{"compound": "ordered CdTe0.5Se0.5", "space_group": "P-4m2", "method": "r²SCAN+rVV10", "αa (300 K) [ppm/K]": 4.9, "thermal expansion coefficient along the b axis at 300 K [ppm/K]": 4.9, "lattice thermal expansion coefficient (1/c)(dc/dT) at 300 K [ppm/K]": 1.9}
{"compound": "Ge4SiS6", "space_group": "Cc", "system": "conduction electrons", "method": "r²SCAN+SOC", "900 K Seebeck coefficient when doped to 1e+18 carriers per cubic centimeter [μV/K]": -707, "900 K Seebeck coefficient when doped to 1e+19 carriers per cubic centimeter [μV/K]": -509, "900 K Seebeck coefficient when doped to 1e+20 carriers per cubic centimeter [μV/K]": -312, "900 K Seebeck coefficient when doped to 1e+21 carriers per cubic centimeter [μV/K]": -124}
{"compound": "GeTe", "space_group": "Pnma", "system": "electrons", "method": "HSE06+SOC", "maximum PF/τ at 600 K with a Seebeck coefficient of at least 100 μV/K in magnitude [×10¹⁰ W/(m K² s)]": 23, "maximum PF/τ at 900 K with a Seebeck coefficient of at least 100 μV/K in magnitude [×10¹⁰ W/(m K² s)]": 52}
{"compound": "L10 NiCu", "space_group": "P4/mmm", "method": "DFT-r2SCAN", "αV/3 at 300 K [ppm/K]": 13.0, "mean αL (300–1000 K) [ppm/K]": 14.0, "αL (full QHA, 300 K) [ppm/K]": 14.0, "electronic thermal expansion coefficient αel [ppm/K]": 0.3, "average Gruneisen parameter at 300 K": 2.00, "thermal pressure coefficient γV at 300 K [MPa/K]": 7.2}